DFT results

formula	symmetry	case	method	result
LaAuSi	I41md	-	SevenNet-0 (machine-learned potential)	V/N 23.5 Å³ per atom
MnFeCo3Ni3	P4mm	uniaxial [001] strain of +4.5%	DFT-PBEsol	mean density of states in a window of roughly ±0.2 eV centred on EF 1.246 states/eV per atom; largest on-site spin moment 2.671 Bohr magnetons; uniaxial tensile stress (negative in compression) 6.694 GPa